First-principles data

| formula | symmetry | system | theory | remark | ΔE_sub [eV] |
|---|---|---|---|---|---|
| Hf1 N4 Ti2 V1 | P4mm | Mo dopant on a Ti site (Mo_Ti) (site 1 of 2), 1 in 8 | GGA-PBEsol | doubtful | 3.1 |
| In2S2Te | I41md | O substituting for S, 1 in 12 | GGA-PBEsol | - | -1.3 |